InAlO3 (space group C2/m, No. 12) / GGA-PBEsol (remark: doubtful) / hole effective mass mh* harmonically averaged over directions 0.864 m₀
SbTe (space group P63/mmc), started as NiAs type / r²SCAN (remark: doubtful: it includes the strain energy of another functional's geometry) / formation energy 0.14 eV atom⁻¹
Ba2SbNbTe6 (space group P-3m1, No. 164) / PET-MAD-S 1.6 (machine-learned potential) / C11 47.01 GPa / C12 28.97 GPa / C13 11.09 GPa / C33 20.15 GPa / C44 -8.14 GPa
löllingite-type ruthenium diarsenide, +1.5% [010] uniaxial strain, lateral dimensions fixed / SevenNet-0 (machine-learned potential) (remark: without LO-TO splitting) / top zone-centre optical mode 220 1/cm
Rb2SbNbO6 (space group Fm-3m) / LDA / atomic volume 12.9 Å3/atom
CrMoCN (space group P3m1, No. 156) / PBE+rVV10L / N(EF) 0.733 states/eV per atom / mean Fermi velocity ⟨vF⟩ 2.195 10⁵ m/s / spin polarization P close to the Fermi level 47.71 % / highest spin moment of any atom 1.016 μB
AgFeC2O6 (space group R-3, No. 148), uniaxial strain ε = -2% along [0001] / GGA-PBE (remark: not the ground state) / highest spin moment of any atom 3.803 μB / strain energy Es 0.689 meV/atom / σ_uniaxial (tensile > 0) -0.990 GPa
LiCoSbO4 (space group Imma, No. 74) / PBE+U / atomic volume 11.8 Å3/atom
γ-trilithium vanadate / r²SCAN (remark: doubtful) / hole effective mass mh* harmonically averaged over directions 4.029 m₀
VReS4, 2D sheet, strained +2% along both in-plane axes / HSE / ionization potential (IP) 6.01 eV
monoclinic NaOH (space group P21/m), +2.25% biaxial strain in the (010) plane, other dimensions held / GGA-PBEsol / mean nearest-neighbor separation 1.421 angstrom / shortest H nearest-neighbour distance 0.978 angstrom / longest center-to-vertex distance in the H coordination polyhedron 0.978 angstrom
ZrSn3S7Se, sheet / GGA-PBE / ionization potential (IP) 6.52 eV